Calculations on the etch step F(g) → F (on the site's own Si), with the surface's Si-Si parted (the first reaction of F• near the Si-Si dimer bond of (*Si)2(*SiF)SiF; biaxially strained by -2%) on Si(100)-(2×1), with one F on each dimer atom (1.14 nm² cell) with r2SCAN+rVV10 (remark: the etchant has already bound at the start; the saddle may be that of another motion; so low a frequency is only rough) yield a transition-state imaginary frequency ν‡ (lower limit) of 152 cm⁻¹.